First-principles data

Q: What does DFT-PBEsol give for Ga1 Ni1 Pd1 Sc1 (F-43m, #216)?
A: The formation energy is -0.71 eV per atom.

Task: estimate the AM05 result for C1 Cr1 Ga1 Mo1 (P-3m1, #164) (remark: doubtful: it includes the strain energy of another functional's geometry).
Answer: formation energy -0.18 eV per atom

Q: What does RPA@r2SCAN give for tungsten diarsenide (C2/m, #12)?
A: The formation energy is -0.12 eV per atom.

Task: estimate the PBEsol+D3 result for As2 In5 P2 Sb1 (C2, #5) (remark: doubtful: it includes the strain energy of another functional's geometry).
Answer: formation energy -0.17 eV per atom

Task: estimate the r2SCAN+D3(BJ) result for As2 S1 Te2 (P2/m, #10).
Answer: formation energy 0.01 eV per atom

Q: What does WC give for LaGaAsBi (C2221) (remark: doubtful: it includes the strain energy of another functional's geometry)?
A: The formation energy is -0.71 eV per atom.

Q: What does DFT-PBEsol give for Be2 Cd1 Hg1 Se4 (I-42m, #121)?
A: The formation energy is -0.53 eV per atom.

Q: What does DFT-HSE06 give for O6 Ru1 Sr1 Te1 (P312, #149)?
A: The formation energy is -1.60 eV per atom.

Task: estimate the DFT-HSE06 result for Mo2As2P (Cm) (remark: doubtful: it includes the strain energy of another functional's geometry).
Answer: formation energy -0.38 eV per atom

Q: What does DFT-PBEsol give for Co1 Ni1 Sn2 (P21/m, #11)?
A: The formation energy is -0.02 eV per atom.

Task: estimate the BLYP result for Ge2 Ni4 Si2 Zr3 (Immm, #71) (remark: doubtful: it includes the strain energy of another functional's geometry).
Answer: formation energy -0.65 eV per atom

Q: What does SOGGA give for MgAgCd2Te4 (Ama2)?
A: The formation energy is -0.28 eV per atom.

Q: What does DFT (LDA) give for Ge5 S4 Se6 (C2/m, #12) (remark: doubtful: it includes the strain energy of another functional's geometry)?
A: The formation energy is -0.28 eV per atom.

Task: estimate the rVV10 result for AgCuCoSn (Pmmm).
Answer: formation energy 0.20 eV per atom

Task: estimate the DFT-r2SCAN result for Cu2 Ga1 In1 O4 (R-3m, #166).
Answer: formation energy -1.36 eV per atom

Q: What does vdW-DF-cx give for RuRe3 (P21/m) (remark: doubtful: it includes the strain energy of another functional's geometry)?
A: The formation energy is 0.06 eV per atom.